Relaxed structures from a DFT study of the reaction In(CH3)2* → InCH3* + CH3* (decomposition of an adsorbed fragment; the group's CH3 moves to a surface Ga atom that is three or more bonds from its site, and its In atom bonds to a surface As atom that is two bonds from its site) at two bonded surface atoms (Ga-CH3 and As-In(CH3)2) on otherwise clean GaAs(110)

They can include metastable forms and reference structures, such as a clean host or a free molecule. Learned potentials proposed many of the starting structures, and made any amorphous part.

A slab (As30C3Ga30H21In), relaxed in r2SCAN+rVV10 with the first 24 atoms held:
85
Lattice="11.9806 0 0 0 11.2954 0 0 0 27.5" pbc="T T F"
H 0 0.529 6.033
H 3.994 0.529 6.033
H 7.987 0.529 6.033
H 1.997 3.73 6
H 5.99 3.73 6
H 9.984 3.73 6
H 0 6.176 6.033
H 3.994 6.176 6.033
H 7.987 6.176 6.033
H 1.997 9.378 6
H 5.99 9.378 6
H 9.984 9.378 6
As 0 1.412 7.282
As 3.994 1.412 7.282
As 7.987 1.412 7.282
Ga 1.997 2.824 7.282
Ga 5.99 2.824 7.282
Ga 9.984 2.824 7.282
As 0 7.06 7.282
As 3.994 7.06 7.282
As 7.987 7.06 7.282
Ga 1.997 8.472 7.282
Ga 5.99 8.472 7.282
Ga 9.984 8.472 7.282
Ga 4.002 5.571 9.244
Ga 7.981 5.57 9.239
Ga 11.978 5.57 9.238
Ga -0.001 11.221 9.243
Ga 3.995 11.216 9.228
Ga 7.986 11.225 9.245
As 1.998 4.166 9.292
As 5.991 4.153 9.304
As 9.982 4.162 9.292
As 1.996 9.806 9.294
As 5.992 9.806 9.293
As 9.983 9.809 9.292
As 4 1.343 11.224
As 7.984 1.326 11.264
As 11.977 1.326 11.264
Ga 1.993 2.747 11.263
Ga 9.977 2.746 11.265
Ga 6.001 2.763 11.306
As 3.997 6.951 11.28
As 7.989 6.952 11.267
As 11.975 6.952 11.265
Ga 1.995 8.365 11.251
Ga 5.997 8.374 11.254
Ga 9.981 8.38 11.256
As 1.993 9.829 13.227
As 6.014 9.83 13.233
As 9.965 9.83 13.235
Ga 4.009 11.222 13.214
As 5.995 4.107 13.336
As 2.01 4.175 13.273
As 9.97 4.166 13.271
Ga 7.951 5.574 13.329
Ga 11.972 5.575 13.326
Ga 11.967 11.232 13.308
Ga 7.986 11.294 13.346
Ga 4.045 5.58 13.353
Ga 1.891 2.334 14.825
Ga 9.944 2.329 14.84
Ga 1.976 8 14.79
Ga 6.009 8.016 14.821
Ga 9.981 8.006 14.799
As 4.033 1.294 15.252
Ga 6.137 2.726 15.386
As 7.993 1.126 15.501
As 11.933 1.118 15.488
As 7.995 6.814 15.475
As 11.974 6.806 15.47
As 3.988 6.858 15.495
H 6.613 9.941 16.707
In 3.894 10.486 16.849
H 5.033 4.361 17.038
C 5.937 3.751 17.057
H 6.797 4.407 17.2
H 1.552 9.051 17.25
C 5.853 9.814 17.48
C 1.998 9.928 17.723
H 1.292 10.753 17.652
H 5.823 8.781 17.827
H 5.883 3.055 17.897
H 6.152 10.456 18.314
H 2.185 9.675 18.769

A slab (As30C3Ga30H21In), relaxed in r2SCAN+rVV10 with the first 24 atoms held:
85
Lattice="11.9806 0 0 0 11.2954 0 0 0 27.5" pbc="T T F"
H 0 0.529 6.033
H 3.994 0.529 6.033
H 7.987 0.529 6.033
H 1.997 3.73 6
H 5.99 3.73 6
H 9.984 3.73 6
H 0 6.176 6.033
H 3.994 6.176 6.033
H 7.987 6.176 6.033
H 1.997 9.378 6
H 5.99 9.378 6
H 9.984 9.378 6
As 0 1.412 7.282
As 3.994 1.412 7.282
As 7.987 1.412 7.282
Ga 1.997 2.824 7.282
Ga 5.99 2.824 7.282
Ga 9.984 2.824 7.282
As 0 7.06 7.282
As 3.994 7.06 7.282
As 7.987 7.06 7.282
Ga 1.997 8.472 7.282
Ga 5.99 8.472 7.282
Ga 9.984 8.472 7.282
Ga 4.003 5.567 9.235
Ga 7.98 5.574 9.244
Ga 11.979 5.565 9.232
Ga 3.997 11.214 9.229
Ga 7.986 11.229 9.243
Ga 11.977 11.212 9.227
As 5.994 4.149 9.312
As 2 4.166 9.286
As 9.978 4.161 9.301
As 1.997 9.799 9.309
As 6 9.809 9.29
As 9.974 9.807 9.29
As 0.004 1.348 11.21
As 3.994 1.347 11.212
As 7.981 1.323 11.266
Ga 9.971 2.74 11.28
Ga 2.002 2.765 11.269
Ga 5.998 2.756 11.319
As 7.986 6.925 11.297
As 4.03 6.957 11.261
As 11.947 6.952 11.258
Ga 1.997 8.322 11.254
Ga 6.012 8.388 11.258
Ga 9.963 8.382 11.256
As 2.015 4.23 13.204
As 5.982 9.852 13.234
As 9.982 9.851 13.225
Ga 0.012 11.253 13.212
Ga 3.987 11.275 13.228
As 9.985 4.097 13.335
Ga 4.05 5.572 13.31
Ga 11.972 5.57 13.31
As 2.002 9.818 13.254
Ga 7.978 11.273 13.332
As 5.973 4.042 13.386
Ga 7.943 5.512 13.365
Ga 1.988 7.918 14.779
Ga 6 8.021 14.789
Ga 9.97 8.014 14.771
Ga 9.869 2.257 14.956
As 0.139 1.319 15.243
As 3.908 1.328 15.239
Ga 2.019 2.94 15.231
Ga 6.114 2.65 15.482
As 4.016 6.824 15.457
As 7.987 6.831 15.468
As 11.944 6.803 15.451
As 7.944 1.007 15.553
In 2.088 11.046 16.299
C 1.958 3.841 16.984
H 5.153 4.445 17.049
C 5.976 3.734 17.116
H 1.01 4.366 17.105
H 2.771 4.561 17.083
H 6.904 4.289 17.264
H 0.963 8.956 17.662
H 2.053 3.097 17.779
H 2.742 8.852 17.813
C 1.881 9.519 17.818
H 5.814 3.074 17.971
H 1.83 10.049 18.771

A slab (As30C3Ga30H21In), relaxed in r2SCAN+rVV10 with the first 24 atoms held:
85
Lattice="11.9806 0 0 0 11.2954 0 0 0 27.5" pbc="T T F"
H 0 0.529 6.033
H 3.994 0.529 6.033
H 7.987 0.529 6.033
H 1.997 3.73 6
H 5.99 3.73 6
H 9.984 3.73 6
H 0 6.176 6.033
H 3.994 6.176 6.033
H 7.987 6.176 6.033
H 1.997 9.378 6
H 5.99 9.378 6
H 9.984 9.378 6
As 0 1.412 7.282
As 3.994 1.412 7.282
As 7.987 1.412 7.282
Ga 1.997 2.824 7.282
Ga 5.99 2.824 7.282
Ga 9.984 2.824 7.282
As 0 7.06 7.282
As 3.994 7.06 7.282
As 7.987 7.06 7.282
Ga 1.997 8.472 7.282
Ga 5.99 8.472 7.282
Ga 9.984 8.472 7.282
Ga 4.003 5.567 9.235
Ga 7.979 5.574 9.244
Ga 11.979 5.566 9.232
Ga 3.997 11.214 9.23
Ga 7.987 11.229 9.242
Ga 11.977 11.211 9.226
As 5.994 4.15 9.312
As 2 4.166 9.286
As 9.978 4.162 9.3
As 1.996 9.798 9.31
As 6 9.809 9.289
As 9.974 9.807 9.29
As 0.004 1.35 11.208
As 3.995 1.348 11.212
As 7.982 1.324 11.266
Ga 9.971 2.741 11.278
Ga 2.003 2.765 11.268
Ga 5.999 2.756 11.318
As 7.985 6.924 11.297
As 4.028 6.958 11.261
As 11.947 6.952 11.26
Ga 1.996 8.323 11.257
Ga 6.011 8.388 11.257
Ga 9.962 8.382 11.257
As 2.015 4.229 13.203
As 5.984 9.854 13.232
As 9.982 9.852 13.225
Ga 0.011 11.254 13.21
Ga 3.987 11.276 13.229
As 9.984 4.098 13.334
Ga 4.051 5.572 13.308
Ga 11.972 5.57 13.31
As 2.002 9.82 13.259
Ga 7.978 11.275 13.332
As 5.972 4.042 13.387
Ga 7.943 5.513 13.366
Ga 1.995 7.917 14.781
Ga 6.006 8.023 14.786
Ga 9.976 8.015 14.769
Ga 9.864 2.259 14.954
As 0.135 1.322 15.24
As 3.901 1.322 15.244
Ga 2.017 2.939 15.23
Ga 6.106 2.647 15.484
As 4.024 6.825 15.455
As 7.993 6.833 15.467
As 11.95 6.805 15.454
As 7.941 1.009 15.554
In 2.072 11.038 16.291
C 1.948 3.848 16.979
C 5.952 3.734 17.114
H 0.973 4.319 17.115
H 5.039 4.33 17.101
H 2.717 4.618 17.05
H 6.807 4.409 17.19
H 0.929 8.987 17.698
H 2.105 3.123 17.781
H 2.709 8.829 17.791
C 1.869 9.521 17.821
H 5.939 3.073 17.983
H 1.868 10.058 18.771

A slab (As30C3Ga30H21In), relaxed in r2SCAN+rVV10 with the first 24 atoms held:
85
Lattice="11.9806 0 0 0 11.2954 0 0 0 27.5" pbc="T T F"
H 0 0.529 6.033
H 3.994 0.529 6.033
H 7.987 0.529 6.033
H 1.997 3.73 6
H 5.99 3.73 6
H 9.984 3.73 6
H 0 6.176 6.033
H 3.994 6.176 6.033
H 7.987 6.176 6.033
H 1.997 9.378 6
H 5.99 9.378 6
H 9.984 9.378 6
As 0 1.412 7.282
As 3.994 1.412 7.282
As 7.987 1.412 7.282
Ga 1.997 2.824 7.282
Ga 5.99 2.824 7.282
Ga 9.984 2.824 7.282
As 0 7.06 7.282
As 3.994 7.06 7.282
As 7.987 7.06 7.282
Ga 1.997 8.472 7.282
Ga 5.99 8.472 7.282
Ga 9.984 8.472 7.282
Ga 0 5.576 9.247
Ga 3.999 5.573 9.242
Ga 7.982 5.573 9.242
Ga 0 11.211 9.223
Ga 3.995 11.216 9.236
Ga 7.985 11.217 9.238
As 1.997 4.169 9.292
As 5.991 4.157 9.299
As 9.984 4.168 9.293
As 1.994 9.798 9.304
As 5.99 9.806 9.28
As 9.986 9.798 9.304
As 4.005 1.34 11.243
As 7.976 1.338 11.248
As -0.001 1.354 11.219
Ga 5.991 8.368 11.229
Ga 9.961 2.75 11.265
Ga 2.017 2.75 11.263
Ga 5.991 2.782 11.306
As 0 6.921 11.305
As 7.985 6.95 11.271
As 3.997 6.95 11.27
Ga 1.997 8.358 11.271
Ga 9.983 8.358 11.271
Ga 0 11.152 13.141
As 5.99 9.77 13.187
As 5.991 4.142 13.323
As 2.061 4.171 13.287
As 9.92 4.169 13.291
As 2.027 9.816 13.256
As 9.953 9.817 13.256
Ga 4.049 11.233 13.254
Ga 7.931 11.235 13.263
Ga -0.001 5.534 13.39
Ga 4.073 5.658 13.388
Ga 7.908 5.659 13.391
Ga 2.014 7.972 14.827
Ga 9.964 7.976 14.828
Ga 2.202 2.37 14.874
Ga 9.771 2.366 14.88
As 0 1.334 15.161
Ga 5.987 8.405 15.218
As 4.129 1.094 15.429
As 7.849 1.088 15.444
Ga 5.993 2.757 15.356
As 11.979 6.811 15.494
As 4.033 6.894 15.51
As 7.943 6.9 15.511
H 0.918 10.716 16.534
H 11.113 10.693 16.541
C 0.018 0.027 16.629
In 5.943 10.476 16.892
C 5.99 3.828 17.008
H 6.862 4.484 17.031
H 5.094 4.448 17.054
H 0.016 0.545 17.585
H 6.017 3.174 17.881
H 5.778 1.181 18.762
C 5.877 0.102 18.852
H 5.019 11.001 19.395
H 6.789 11.16 19.4
